With DFT-PBEsol, we obtain for the (010) surface plane of AuAsTe₄ (C2/m, monoclinic) (4.2 Å thick film) (remark: doubtful) a density of states within about 0.2 eV of the Fermi level of 0.583 states/eV per atom.
With optB88-vdW, we obtain for the (112̄0) surface plane of HgAsP (R3m, rhombohedral) (8.7 Å thick film) an electron affinity of 4.6 eV.
With DFT-PBEsol, we obtain for the (110) surface plane of Pd₃AuZn₄ (P4/mmm, tetragonal) (8.2 Å thick film) a work function of 4.7 eV.
Calculations on the (10-10) surface of Mg3NiIn3Ge2 (P-62m) (12.5 Å film) with r2SCAN+rVV10 yield a density of states within about 0.2 eV of the Fermi level of 0.313 states/eV per atom.
With DFT-HSE06, we obtain for the (110) surface of HgTl (Pm-3m) (13.3 Å film) a density of states within about 0.2 eV of the Fermi level of 0.404 states/eV per atom.
Calculations on Ge2ZrTiO6 (R3m) with DFT-HSE06 yield a lattice constant a of 5.634 Å and a lattice constant c of 14.41 Å.
With DFT-HSE06, we obtain for the (100) surface plane of Ca₄PbTe₅ (I4/mmm, tetragonal) (9.0 Å thick film) a calculated smallest direct gap of 1.896 eV.
With DFT-HSE06, we obtain for the (11-20) surface of K2CuIrH6 (P-3m1) (11.3 Å film) a calculated band gap of 2.7 eV.
With HISS, we obtain for a two-dimensional (2D) nanosheet of LiTlCl₄ (C2/m, monoclinic) (3-layer-thick film) an ionization potential of 9.4 eV.
With DFT (LDA), we obtain for Rb2InBiI6 (Fm-3m) an energy of formation of -1.1 eV per atom.
With DFT (LDA), we obtain for Se₂F (P1, triclinic) (remark: doubtful: it includes the strain energy of another functional's geometry) an energy of formation of -0.7 eV per atom.
With DFT-HSE06, we obtain for BaSrNCl (R3m, rhombohedral) a lattice constant a of 3.978 Å, a lattice constant c of 22.13 Å, a density of 4.508 g/cm³, a mean distance to the nearest neighbour of 2.788 Å and a shortest distance between two atoms of 2.672 Å.